Simulation summary

We ran r²SCAN+rVV10 on Im-3m Nb(110) deposited on I-42d ZnGeAs<sub>2</sub>(110) and found that its minimum atom–atom distance between film and substrate is 2.52 Å and its interface dipole is 0.09 eV. We ran r²SCAN+rVV10 on Cmcm HfGe<sub>2</sub>(021) deposited on Pnma Co<sub>2</sub>Si(101) and found that its W<sub>sep</sub> is 3.49 J/m², its minimum atom–atom distance between film and substrate is 2.25 Å and its contact potential difference is -0.29 eV. We ran r²SCAN+rVV10 on Pn-3m SiC<sub>2</sub>N<sub>4</sub>(110) deposited on R3m RbIO<sub>3</sub>(11-20) and found that its W<sub>sep</sub> is 0.27 J/m², its minimum atom–atom distance between film and substrate is 1.66 Å and its interface dipole is 0.82 eV. When I-42d AgAlTe<sub>2</sub>(110) deposited on P4/nmm BiOF(001) is calculated with r²SCAN+rVV10, the W<sub>sep</sub> is 0.51 J/m², the minimum atom–atom distance between film and substrate is 1.72 Å and the interface dipole is 1.17 eV. When Pbcn CaNb<sub>2</sub>O<sub>6</sub>(010) deposited on I4/mmm Ba<sub>2</sub>ZrS<sub>4</sub>(001) is calculated with r²SCAN+rVV10, the W<sub>sep</sub> is 0.97 J/m², the minimum atom–atom distance between film and substrate is 2.57 Å and the interface dipole is 1.41 eV. We ran r²SCAN+rVV10 on P2<sub>1</sub>/c As<sub>2</sub>Se<sub>3</sub>(010) deposited on Fm-3m RbI(110) and found that its W<sub>sep</sub> is 0.22 J/m², its minimum atom–atom distance between film and substrate is 3.45 Å and its interface dipole is 0.26 eV. When amorphous Be1O0.61N0.26 on InGaSb2 is calculated with r²SCAN with hybrid band edges (remark: a learned potential made the glass; this method failed its lab check), the electron tunneling barrier is 3.756 eV and the hole tunneling barrier is 2.709 eV. When Fm-3m TiC(100) deposited on Pn-3m SiC<sub>2</sub>N<sub>4</sub>(100) is calculated with r²SCAN+rVV10, the minimum atom–atom distance between film and substrate is 1.87 Å and the interface dipole is -2.28 eV. When interfacial Pt_Ti in TiSi(010)/Si(110) (1.59×10¹⁴ per cm²) is calculated with r²SCAN (remark: another sort of site lies lower; a nearly equal site gives another shift; the contact is strongly strained; an idealized interface; this method failed its lab check), the E(solute at interface) − E(solute in bulk TiSi) is -0.91 eV. When the In<sub>0.6875</sub>Al<sub>0.3125</sub>As<sub>0.3125</sub>Sb<sub>0.6875</sub>/GaSb heterojunction grown on GaSb(001) is calculated with HSE06 + SOC, the conduction-band edge of GaSb above that of In<sub>0.6875</sub>Al<sub>0.3125</sub>As<sub>0.3125</sub>Sb<sub>0.6875</sub> is 0.147 eV, the valence-band edge of In<sub>0.6875</sub>Al<sub>0.3125</sub>As<sub>0.3125</sub>Sb<sub>0.6875</sub> above that of GaSb is -0.166 eV, the calculated energy gap of In<sub>0.6875</sub>Al<sub>0.3125</sub>As<sub>0.3125</sub>Sb<sub>0.6875</sub> is 0.609 eV and the calculated energy gap of GaSb is 0.589 eV. When largely disordered Sr3Ir on amorphous Al2O3 with 2 O/nm² between them is calculated with r²SCAN (remark: a learned potential made the glass), the metal work function after separation from the dielectric is 2.712 eV and the unrelaxed work of separation is 2.973 J/m². We ran r²SCAN with HSE06 band edges on a Pt<sub>7</sub>Cu contact to GaN(000-1) (remark: this method failed its lab check) and found that its n-type SBH is 1.16 eV and its p-type SBH is 1.99 eV. When a GaN channel with an a-Hf<sub>0.7</sub>Ta<sub>0.3</sub>O<sub>1.84</sub>N<sub>0.2</sub> dielectric is calculated with dielectric-dependent PBE0 (remark: a learned potential made the glass), the calculated E<sub>g</sub> of the dielectric is 5.214 eV. When F-43m SiGe(110) on F-43m InAs(110) is calculated with r²SCAN+rVV10, the W<sub>sep</sub> is 1.29 J/m² and the minimum atom–atom distance between film and substrate is 2.36 Å. We ran HSE06 with r²SCAN's spin-orbit shift on 1L-SnSb<sub>2</sub>Te<sub>4</sub>/1L-In2Se3-oct (remark: unreliable, as it has next to no gap) and found that its calculated energy gap of In<sub>2</sub>Se<sub>3</sub>-oct is 1.504 eV and its calculated energy gap of SnSb<sub>2</sub>Te<sub>4</sub> is 0.585 eV. We ran HSE06 on N in place of O at the interface of Pt(110) on β-Ga2O3(100) (1.89×10¹⁴ per cm²) (remark: a nearly equal site gives another shift; an idealized interface; the same calculation in r2SCAN failed its lab check on Si and Ge) and found that its n-type Schottky barrier Φ<sub>Bn</sub> is 1.52 eV and its barrier height for hole injection from the contact is 2.67 eV. We ran r²SCAN+rVV10 with HSE06 band edges on the I-42d AgInTe<sub>2</sub>(001)/I4/mmm Sr<sub>4</sub>P<sub>2</sub>O(001) heterojunction and found that its valence-band edge of AgInTe<sub>2</sub> above that of Sr<sub>4</sub>P<sub>2</sub>O is 0.07 eV and its conduction-band edge of AgInTe<sub>2</sub> above that of Sr<sub>4</sub>P<sub>2</sub>O is -1.04 eV. We ran a dielectric-dependent hybrid + SOC on the SrZrO<sub>3</sub>/Ba<sub>0.5</sub>Ca<sub>0.5</sub>Hf<sub>0.25</sub>Sn<sub>0.75</sub>O<sub>3</sub> heterojunction grown on Ba<sub>0.5</sub>Ca<sub>0.5</sub>Hf<sub>0.25</sub>Sn<sub>0.75</sub>O<sub>3</sub>(001) and found that its valence-band edge of SrZrO<sub>3</sub> above that of Ba<sub>0.5</sub>Ca<sub>0.5</sub>Hf<sub>0.25</sub>Sn<sub>0.75</sub>O<sub>3</sub> is 0.209 eV, its calculated energy gap of SrZrO<sub>3</sub> is 5.901 eV and its calculated energy gap of Ba<sub>0.5</sub>Ca<sub>0.5</sub>Hf<sub>0.25</sub>Sn<sub>0.75</sub>O<sub>3</sub> is 5.078 eV. We ran r²SCAN on crystalline TiW/a-HfO<sub>2</sub>, with 4.5 O/nm² at the interface (remark: a learned potential made the glass) and found that its metal work function after separation from the dielectric is 5.095 eV and its unrelaxed work of separation is 3.952 J/m². We ran dielectric-dependent PBE0 on a GaN channel with an a-Ba<sub>0.7</sub>Zr<sub>0.3</sub>O<sub>1.3</sub> dielectric (remark: a learned potential made the glass) and found that its calculated E<sub>g</sub> of the dielectric is 4.883 eV. We ran r²SCAN+rVV10 with HSE06 band edges on Cd(0001) on BeAl2O4(100) (olivine structure) and found that its n-type SBH is 4.35 eV. When amorphous ZrO2 on GaSb is calculated with dielectric-dependent PBE0 (remark: a learned potential made the glass; this method failed its lab check), the calculated E<sub>g</sub> of the dielectric is 5.448 eV. We ran r²SCAN+rVV10 with HSE06 band edges on the P-4m2 AlInAs<sub>2</sub>(112) [zincblende (110)]/I-43d Bi<sub>4</sub>Si<sub>3</sub>O<sub>12</sub>(110) heterojunction and found that its valence-band edge of AlInAs<sub>2</sub> above that of Bi<sub>4</sub>Si<sub>3</sub>O<sub>12</sub> is 2.24 eV. We ran r²SCAN+rVV10 on P-3m1 MgAl<sub>2</sub>C<sub>2</sub>(10-11) deposited on I4/mmm BaO<sub>2</sub>(110) and found that its W<sub>sep</sub> is 0.76 J/m², its minimum atom–atom distance between film and substrate is 1.91 Å and its interface dipole is 3.00 eV.